Simulation summary

r²SCAN+rVV10 run on β-Si₃N₄(0001) with F and NH coverages of 6.0 and 6.0 nm⁻², respectively, ligand transfer F* + AlCl3 → Cl* + AlFCl2, which hands Cl to a top Si atom (originally bonded to 3 N and 1 F), 1.50 nm² cell finished: new chlorine–silicon bond length in the product = 2.07 Å